{"formula": "rhombohedral SnGe2Si3N8", "sg": "R-3m, No. 166", "case": "O incorporated on the N sublattice (next to 1 Ge and 3 Si), 1/16 substitution", "xc": "r²SCAN", "unit-cell parameter a [Å]": 5.690, "unit-cell parameter c [Å]": 14.67, "change in cell volume per atom [%]": 2.135}
{"formula": "triclinic HfZr5N5", "sg": "P-1, No. 2", "case": "Nb incorporated on the Zr sublattice (site 3 of 3), 1/15 substitution", "xc": "r²SCAN", "unit-cell parameter a [Å]": 4.578, "lattice parameter b [Å]": 5.605, "unit-cell parameter c [Å]": 6.432, "average distance from the impurity site to the 5 nearest atoms [Å]": 2.273, "change in cell volume per atom [%]": -0.732}
{"formula": "trigonal RuIrPd", "sg": "P3m1, No. 156", "xc": "r²SCAN", "unit-cell parameter a [Å]": 2.715, "unit-cell parameter c [Å]": 13.33, "density [g cm⁻³]": 15.60, "mean distance to the closest neighbouring atom [Å]": 2.670, "shortest interatomic distance [Å]": 2.638}
{"formula": "tetragonal Y8CuSe7", "sg": "I4/mmm, No. 139", "case": "S incorporated on the Se sublattice (site 2 of 2), 1/14 substitution", "xc": "r²SCAN", "unit-cell parameter a [Å]": 8.149, "unit-cell parameter c [Å]": 11.51, "average distance from the impurity site to the 6 nearest atoms [Å]": 2.802, "change in cell volume per atom [%]": -0.715}
{"formula": "orthorhombic MgLa2Zn4Si3", "sg": "C222, No. 21", "xc": "PBEsol", "remark": "doubtful: the k-mesh, or the interpolation on it, may be too coarse", "unit-cell parameter a [Å]": 5.922, "lattice parameter b [Å]": 5.930}
{"formula": "trigonal TaNbMoP3", "sg": "P3m1, No. 156", "xc": "r²SCAN", "unit-cell parameter a [Å]": 3.298, "unit-cell parameter c [Å]": 9.801}
{"formula": "Ca2AuO2Br", "sg": "R-3m", "xc": "HSE06", "unit-cell parameter a [Å]": 3.800, "unit-cell parameter c [Å]": 28.78, "density [g cm⁻³]": 5.384, "mean distance to the closest neighbouring atom [Å]": 2.281, "shortest interatomic distance [Å]": 2.010}
{"formula": "Ba2AuS2Br", "sg": "R-3m", "xc": "PBEsol", "unit-cell parameter a [Å]": 5.043, "unit-cell parameter c [Å]": 30.02, "density [g cm⁻³]": 4.639, "mean distance to the closest neighbouring atom [Å]": 2.734, "average distance d_avg from Br to the 12 nearest atoms [Å]": 3.765}